Computed values

We ran r2SCAN+rVV10 on a Pca2_1 HfO2 (101) slab in vacuum (8 cation layers) (polar along c, each face carrying 4 H2O per 36 Å² surface cell) (remark: not checked against measurements; it may have no barrier to the lower form; only metastable) and found that its interlayer relaxation between cation layers 7 and 8 relative to the bulk (numbered from the positive polar surface) is 2.3 %.